DFT results

DFT-r2SCAN run on Ga2Se2Te (I41md) finished: electron effective mass = 0.40 m_e
DFT-PBEsol run on CaNi₂Sb₂ (I4/mmm, No. 139) finished: heat of formation = -0.51 eV per atom
DFT (LDA) run on WTi2IrO8 (Cmm2), -0.75% uniaxial strain along [001] finished: DOS near E_F (about ±0.4 eV) = 0.222 states/eV per atom
LDA (VWN) run on AgAuInPd₂ (R3m, No. 160), on the lattice of AuAgCu2In finished: DOS near E_F (about ±0.2 eV) = 0.388 states/eV per atom
PET-OMAD-S+D3(BJ) (machine-learned potential) run on GeInLiS₄ (I-4, No. 82) finished: heat of formation = -0.77 eV per atom
N12 run on As₂Ba₂MnO₂Zn₂ (I4/mmm, No. 139), spins ferromagnetic finished: DOS near E_F (about ±0.4 eV) = 0.316 states/eV per atom, spin polarization P close to the Fermi level = -67.53 %, largest on-site spin moment = 3.909 μB
r2SCAN+D3(BJ) run on AlNi₅Se₂ (I4/mmm, No. 139) finished: reflectivity at 589 nm = 58.56 %, real part of the complex refractive index at 589 nm = 2.759, k at 589 nm = 3.536, real part of the complex refractive index at 193 nm = 1.667, k at 193 nm = 1.569
DFT-PBEsol run on Hf₂NTi (Cmmm, No. 65), on the lattice of Hf2ZrN finished: bulk elastic modulus = 106 GPa